Simulation summary

At the DFT-r2SCAN level, ZrPd8 in I4/mmm shows a permittivity at 633 nm (ε1) of -0.91 and a permittivity at 633 nm (ε2) of 22. According to DFT-r2SCAN, Ti2WZn in P4/mmm, No. 123 has a field gradient Vzz (Zn) of 1.24 ×10²¹ V/m², a field gradient's asymmetry (Zn) of 0.00, a quadrupole coupling size (Zn) of 3.65 MHz and a highest NQR line (Zn) of 1.09 MHz. According to r2SCAN+rVV10, ScPaSe4 in C2/m, No. 12 has an electrons per atom (filled shells, Sc 3d) of 1.6, an electrons per atom (filled shells, Pa 6d) of 2.8, an electrons per atom (filled shells, Pa 5f) of 1.6, a band centre from the valence band top (filled shells, Pa 5f) of -1.29 eV, an electrons per atom (filled shells, Se 4p) of 4.4 and a band centre from the valence band top (filled shells, Se 4p) of -2.01 eV. At the DFT-r2SCAN level, BaCa5 in P-62m, No. 189 shows a density of 2.01 g/cm³. According to DFT-r2SCAN, Y3RuGa3Ge2 in P-62m, No. 189 (remark: metallic, and in good metals electrons carry most of the heat) has a bulk over shear modulus of 1.52, a longitudinal sound speed of 5.09 km/s, a transverse sound speed of 3.01 km/s, a mean sound speed of 3.34 km/s, a Debye temperature of 368 K and a minimum lattice thermal conductivity of 0.85 W/(m K). At the r2SCAN+rVV10 level, C3H19NNa2O12P2 in P-1, No. 2 shows a computed least direct gap of 5.12 eV. At the DFT-r2SCAN level, La3RhAu in Cmcm, No. 63 shows a mean Bader basin volume (La) of 27.1 Å³, a mean Bader basin volume (Rh) of 31.2 Å³ and a mean Bader basin volume (Au) of 37.9 Å³. At the DFT-HSE06 level, MoO(P2O7) in P21/c shows a computed band gap of 3.14 eV. According to DFT-HSE06, Cu2In2Sn in C2/c, No. 15 has a computed band gap of 0.00 eV. At the DFT-r2SCAN level, Ba3MoO6 in C2/m, No. 12 shows an electrons per atom (filled shells, Ba 5p) of 5.9, a band centre from the valence band top (filled shells, Ba 5p) of -10.90 eV, an electrons per atom (filled shells, Mo 4d) of 3.4, a band centre from the valence band top (filled shells, Mo 4d) of -3.87 eV, an electrons per atom (filled shells, O 2p) of 5.1 and a band centre from the valence band top (filled shells, O 2p) of -1.81 eV. At the r2SCAN+rVV10 level, EuI2 in Pnma, No. 62 shows an electrons per atom (filled shells, Eu 5d) of 1.3, an electrons per atom (filled shells, Eu 4f) of 7.0, a band centre from the valence band top (filled shells, Eu 4f) of -0.11 eV, an electrons per atom (filled shells, I 5p) of 5.3 and a band centre from the valence band top (filled shells, I 5p) of -3.75 eV. According to DFT-r2SCAN, Ti2Ta2In in I4/mmm, No. 139 has an interband ε2 (3 eV) of 12 and an interband ε2 (5 eV) of 14. According to r2SCAN+rVV10, Ag2ScTe3 in P21/m, No. 11 has a computed band gap with spin-orbit coupling of 0.00 eV. At the DFT-r2SCAN level, SrCaAu10 in Pmmm, No. 47 (remark: metallic, and in good metals electrons carry most of the heat) shows a bulk over shear modulus of 3.85, a longitudinal sound speed of 3.23 km/s, a transverse sound speed of 1.42 km/s, a mean sound speed of 1.60 km/s, a Debye temperature of 173 K and a minimum lattice thermal conductivity of 0.44 W/(m K). At the DFT-r2SCAN level, La2Pd3Zn4Ga in P-4m2, No. 115 shows a field gradient Vzz (La) of 3.63 ×10²¹ V/m², a field gradient's asymmetry (La) of 0.33, a quadrupole coupling size (La) of 18.1 MHz, a highest NQR line (La) of 3.83 MHz, a field gradient Vzz (Ga) of -5.72 ×10²¹ V/m² and a field gradient's asymmetry (Ga) of 0.00. At the r2SCAN+rVV10 level, Cs5AuBr4 in I4/mmm shows a computed least direct gap with spin-orbit coupling of 2.90 eV.